Simulation summary

formula & symmetry & method & remark & E_form [eV per atom] \\
\hline
In3GaN2As2 & Cm, no. 8 & vdW-DF-cx & doubtful: it includes the strain energy of another functional's geometry & -0.1 \\